DFT results

| compound | symmetry | functional | remark | energy of mixing from RhCo2Ni and RhCu2Ni in the Pmm2 structure [meV/atom] |
|---|---|---|---|---|
| Rh2Co3CuNi2 | Fmm2 | DFT (PBEsol) | doubtful: it includes the strain energy of another functional's geometry | 48.28 |